monoclinic MnNi2Pd in C2/m, monoclinic by WC → total magnetic moment per atom 1.23 Bohr magnetons per atom